DFT results

(331)-oriented PdCo7Si16 surface (space group Fm-3m), non-spin-polarized
functional: DFT (r2SCAN)
E_surf: 1.8 J/m²

Li2NiSnO4 (space group P2/m)
functional: hybrid DFT (HSE06)
largest site-resolved magnetic moment: 1.70 Bohr magnetons
magnetisation μ0M: 0.00 T
FM stabilisation energy against the most favourable competing order: -3 meV per magnetic atom